Computed values

additional Ni atom in phosphosilicate glass (PSG) containing one P atom for every eight Si atoms, defect charge 0, energetically preferred site of each cell, arithmetic mean over cells by r²SCAN (remark: not checked against measurements; the glass is a bond-switching model) => solution energy referenced to bulk Ni 2.31 eV, dissolution energy with respect to a free Ni atom -2.28 eV
HfZrO4 [#7], complex of Al replacing Zr and H at an interstitial site, spin magnetic moments of 1 and 0 μB in charge states +1 and 0, respectively by r²SCAN (remark: the same atoms are lower as another defect; one charge would lose its carrier to a band; such values missed their lab check) => accepting-mode phonon energy ħΩ for charge state +1, along the +1/0 configuration coordinate 22 meV, E_rel (q = 0, from the q = +1 geometry) 1.42 eV, dimensionless Huang–Rhys coupling constant S for the defect relaxing in charge state 0 from its charge +1 geometry 36, accepting-mode phonon energy ħΩ for charge state 0, along the +1/0 configuration coordinate 35 meV, free-to-bound emission linewidth at 0 K (electron capture in charge state +1) 0.60 eV
InAl3As4 [#215], Bi replacing Al, ordered alloy by HSE (remark: spin-orbit coupling matters here, and is left out) => double donor level (+2/+1) above E_v 0.44 eV, double donor level (+2/+1) below E_c 1.71 eV, donor level (+1/0) above E_v 0.93 eV, donor level (+1/0) below E_c 1.22 eV
HfC [#225], tensile axis ∥ [111], all other σ_ij = 0 by r²SCAN (remark: past the first instability in r2SCAN) => ε_trans (⊥ load, ⊥ [1-10]) at ε_axial = +32.5% -4.0 %, ε_trans (⊥ load, ⊥ [1-10]) at ε_axial = +35% -4.3 %, ε_trans (⊥ load, ⊥ [1-10]) at ε_axial = +37.5% -4.7 %, ε_trans (⊥ load, ⊥ [1-10]) at ε_axial = +40% -5.1 %